Computed values

Nb2O5 in the amorphous state, one Kr atom, at one cell's bottleneck, in a ring of 6 Nb and 6 O atoms, centred 2.06 Å from the nearest atom of the undisturbed glass, closest contact Kr to O 2.77 Å by transition-state theory on r²SCAN+rVV10 (remark: not checked against measurements; a learned potential made the glass; bonds of the glass change; uncertain by an order of magnitude or more; a real film may be far more permeable) → log10 of the permeability in mol/(m s Pa) (that cell's, dilute gas, 25 °C) -37.3, log10 of the permeability in mol/(m s Pa) (that cell's, dilute gas, 200 °C) -28.8, log10 of the permeability in mol/(m s Pa) (that cell's, dilute gas, 400 °C) -24.6
GeO2 in the amorphous state, one NH3 molecule, at one cell's bottleneck, in a ring of 7 Ge and 7 O atoms, centred 1.79 Å from the nearest atom of the undisturbed glass, closest contact H to O 1.69 Å by transition-state theory on r²SCAN+rVV10 (remark: not checked against measurements; a learned potential made the glass; may hold only below about 10^-8 Pa; a lower path may be missing; uncertain by an order of magnitude or more; a real film may be far more permeable) → log10 of the permeability in mol/(m s Pa) (that cell's, dilute gas, 25 °C) -20.9
Y2O3 in the amorphous state, one Ar atom, at one supercell's bottleneck, with a closest Ar–O contact of 2.61 Å and its centre 1.71 Å from the nearest atom of the empty host by transition-state theory on r²SCAN+rVV10 (remark: not checked against measurements; a learned potential made the glass; bonds of the glass change; a lower path may be missing; uncertain by an order of magnitude or more; a real film may be far more permeable) → log10 of the permeability in mol/(m s Pa) (that cell's, dilute gas, 25 °C) -84.0, log10 of the permeability in mol/(m s Pa) (that cell's, dilute gas, 200 °C) -58.2, log10 of the permeability in mol/(m s Pa) (that cell's, dilute gas, 400 °C) -45.2
amorphous WO3, one Ar atom, at one cell's bottleneck, centred 2.92 Å from the nearest atom of the undisturbed glass, closest contact Ar to O 2.99 Å by transition-state theory on r²SCAN+rVV10 (remark: not checked against measurements; a learned potential made the glass; its cells are open ones, with large voids; may hold only below about 10^5 Pa; uncertain by an order of magnitude or more; a real film may be far more permeable) → log10 of the permeability in mol/(m s Pa) (that cell's, dilute gas, 25 °C) -12.3
Y2Si2O7 in the amorphous state, one Ne atom by transition-state theory on PBE0-D3(BJ) on r²SCAN+rVV10 geometries (remark: not checked against measurements; a learned potential made the glass; uncertain by an order of magnitude or more; a real film may be far more permeable) → log10 of the permeability in mol/(m s Pa) (dilute gas, 25 °C, median over 5 cells) -49.1, log10 of the permeability in mol/(m s Pa) (dilute gas, 200 °C, median over 5 cells) -36.0, log10 of the permeability in mol/(m s Pa) (dilute gas, 400 °C, median over 5 cells) -29.4, log10 of the permeability in mol/(m s Pa) (dilute gas, 900 °C, median over 5 cells) -22.7
ZnSnO3 in the amorphous state, one H2 molecule, at one supercell's bottleneck, with a closest H–O contact of 1.85 Å and its centre 1.52 Å from the nearest atom of the empty host by transition-state theory on r²SCAN+rVV10 (remark: not checked against measurements; a learned potential made the glass; bonds of the glass change; for the intact gas, which may also react with the glass; one of the path's saddles is unconfirmed, so the barrier may be too low; a lower path may be missing; uncertain by an order of magnitude or more; a real film may be far more permeable) → log10 of the permeability in mol/(m s Pa) (that cell's, dilute gas, 25 °C) -44.1, log10 of the permeability in mol/(m s Pa) (that cell's, dilute gas, 200 °C) -32.9, log10 of the permeability in mol/(m s Pa) (that cell's, dilute gas, 400 °C) -27.2
amorphous GeS2, one N2 molecule, at one cell's bottleneck, centred 2.5 Å from the nearest atom of the undisturbed glass, closest contact N to S 2.93 Å by transition-state theory on r²SCAN+rVV10 (remark: not checked against measurements; a learned potential made the glass; uncertain by an order of magnitude or more; a real film may be far more permeable) → log10 of the permeability in mol/(m s Pa) (that cell's, dilute gas, 25 °C) -23.5, log10 of the permeability in mol/(m s Pa) (that cell's, dilute gas, 200 °C) -20.2, log10 of the permeability in mol/(m s Pa) (that cell's, dilute gas, 400 °C) -18.5
GeSe in the amorphous state, one N2 molecule, at one cell's bottleneck, in a ring of 9 Ge and 6 Se atoms, centred 2.09 Å from the nearest atom of the undisturbed glass, closest contact N to Ge 2.50 Å by transition-state theory on r²SCAN+rVV10 (remark: not checked against measurements; a learned potential made the glass; a lower path may be missing; the top is approximate, as no saddle converged; uncertain by an order of magnitude or more; a real film may be far more permeable) → log10 of the permeability in mol/(m s Pa) (that cell's, dilute gas, 25 °C) -46.2, log10 of the permeability in mol/(m s Pa) (that cell's, dilute gas, 200 °C) -34.8, log10 of the permeability in mol/(m s Pa) (that cell's, dilute gas, 400 °C) -28.9
Si-rich a-SiN:H with 13 at.% H (Si52N56H16 model), one NH3 molecule, at one cell's bottleneck, in a ring of 10 Si and 6 N atoms, centred 1.33 Å from the nearest atom of the undisturbed glass, closest contact H to H 1.65 Å by transition-state theory on r²SCAN+rVV10 (remark: not checked against measurements; the glass is a bond-switching model; for the intact gas, which may also react with the glass; a lower path may be missing; uncertain by an order of magnitude or more; a real film may be far more permeable) → log10 of the permeability in mol/(m s Pa) (that cell's, dilute gas, 200 °C) -36.5, log10 of the permeability in mol/(m s Pa) (that cell's, dilute gas, 400 °C) -30.4